formula	symmetry	functional	relative energy of the sphalerite-type modification [meV per atom]
rock-salt MgSe	Fm3̄m, no. 225	r2SCAN	-6